Calculated properties

Task: estimate the r2SCAN result for an O atom (bonded to 2 In, 1 Ga and 1 Zn; 2.93 Å from the defect) at an O vacancy holding one H (charge -1; as H on metal; the missing O was bonded to 1 In, 1 Ga and 1 Zn; nearest metals Zn at 2.0 Å, In at 2.1 Å, Ga at 2.2 Å, Ga at 2.6 Å and Ga at 2.9 Å) in amorphous InGaZnO4 (remark: not checked against measurements; a learned potential made the glass; it may ionize in a larger cell; metals trap two of the electrons, and in HSE06 such forms are almost never as stable as charge +1; without the cell's charged background, about 0.2 eV higher per unit of positive charge; with the core hole its sign may differ).
Answer: initial-state O 1s binding-energy shift (relative to its element's mean in the defect-free film) -0.27 eV and initial-state O 1s binding-energy shift (relative to the same atom without the defect) 0.04 eV